Computed values

* amorphous Al₂O₃ with 7.2 OH groups/nm², Si atom (in Cl5Si2; bonded to 3 Cl and Si) of the adsorbed product of the step O-H* + Si2Cl6 → O-Si(SiCl3)Cl2* + HCl (SiCl3 = trichlorosilyl), adsorbed at an areal density of 0.90/nm²: r²SCAN+rVV10 (remark: one small patch, and a learned potential made the glass; the surface is metastable, as it has a lower form; the product may have lower forms) shortest bond length Si-Cl 2.04 Å, longest bond length Si-Cl 2.05 Å, bond length Si-Si 2.35 Å, height above the adsorbate-free surface's top heavy atom 1.3 Å